We ran r2SCAN+rVV10 on a free-standing (01-11) film of 6 cation layers cut from hexagonal (P-3m1) La2O3 (indexed on a 3.9 × 3.9 × 6.1 Å cell, 2×1 cell, with 3 NH3 taken up on each face per 55 Å² cell) (remark: not checked against measurements) and found that its average Bader charge per surface OH group with 3 cation neighbors is -0.78 e.